{"compound": "BRh2", "space_group": "#62", "system": "neutral B vacancy (V_B), boron chemical potential at its upper limit", "method": "DFT-r2SCAN", "E_f [eV]": 1.8}
{"compound": "YRu2Si2", "space_group": "I4/mmm", "system": "neutral Ru vacancy, Ru-rich", "method": "DFT-r2SCAN", "E_f [eV]": 2.7}
{"compound": "O2Zr", "space_group": "#137", "system": "neutral O vacancy (V_O), oxygen chemical potential at its upper limit", "method": "DFT-r2SCAN", "E_f [eV]": 6.2}
{"compound": "AsLaNNi2", "space_group": "#63", "system": "neutral As vacancy (V_As), arsenic chemical potential at its upper limit", "method": "DFT-r2SCAN", "E_f [eV]": 3.1}
{"compound": "AgCd2GaS4", "space_group": "Pmn21", "system": "neutral Ga vacancy, Ga-rich", "method": "DFT-r2SCAN", "E_f [eV]": 5.0}
{"compound": "Lu3Al5O12", "space_group": "Ia-3d", "system": "neutral Al vacancy, site 24d at 0.38 0 0.25, Al-rich", "method": "DFT-r2SCAN", "E_f [eV]": 12.3}
{"compound": "ZnIn2SnP4", "space_group": "I-42m", "system": "neutral Zn vacancy, Zn-rich", "method": "DFT-r2SCAN", "E_f [eV]": 3.4}
{"compound": "ordered Mg0.5Hg0.5Se", "space_group": "#160", "system": "neutral Hg vacancy (V_Hg), mercury chemical potential at its upper limit", "method": "r2SCAN+rVV10", "E_f [eV]": 2.2}
{"compound": "Be3F9RbZn", "space_group": "#188", "system": "neutral F vacancy (V_F), 12l site at (0.08, 0.42, 0.12), under F-rich conditions", "method": "DFT-r2SCAN", "E_f [eV]": 6.6}
{"compound": "ε-Cu3Sn", "space_group": "#63", "system": "neutral Sn vacancy (V_Sn), Wyckoff 4c, x = 0, y = 0.93, z = 0.25, tin-rich", "method": "DFT-r2SCAN", "remark": "ends as Cu on Sn's site beside a vacancy of Cu", "E_f [eV]": 0.8}
{"compound": "chalcostibite-type CuSbSe2", "system": "neutral Cu vacancy (V_Cu), copper chemical potential at its upper limit", "method": "r2SCAN+rVV10", "E_f [eV]": 0.2}
{"compound": "ordered TiGe1.5Si0.5", "space_group": "#51", "system": "neutral Ti vacancy (V_Ti), 2f site (0.25, 0.5, 0.61), under Ti-rich conditions", "method": "DFT-r2SCAN", "E_f [eV]": 2.3}
{"compound": "AsTi", "space_group": "#194", "system": "neutral Ti vacancy (V_Ti), titanium chemical potential at its upper limit", "method": "DFT-r2SCAN", "E_f [eV]": 2.3}
{"compound": "CaRh2Si2", "space_group": "I4/mmm", "system": "neutral Si vacancy, Si-rich", "method": "DFT-r2SCAN", "E_f [eV]": 3.3}
{"compound": "ordered ZnGe0.5Si0.5P2", "space_group": "#82", "system": "neutral Ge vacancy (V_Ge), germanium chemical potential at its upper limit", "method": "DFT-r2SCAN", "remark": "ends as P on Ge's site beside a vacancy of P", "E_f [eV]": 2.8}
{"compound": "Fe8Mn", "space_group": "#139", "system": "neutral Mn vacancy (V_Mn), manganese chemical potential at its upper limit", "method": "DFT-r2SCAN", "E_f [eV]": 1.4}